OH-terminated amorphous HfO2 (6.7 OH nm⁻²), I atom (bonded to Ti; accepting 2 H bonds from O; one of 3 alike) of intact adsorbed TiI4, surface coverage 0.84 nm⁻² by r²SCAN+rVV10 (remark: one small patch, and a learned potential made the glass) => I–Ti bond length 2.75 angstrom, shortest HB length rHB (H to acceptor, accepted from O–H) 2.65 angstrom, height along the surface normal, measured from the adsorbate-free slab's topmost heavy atom 0.9 angstrom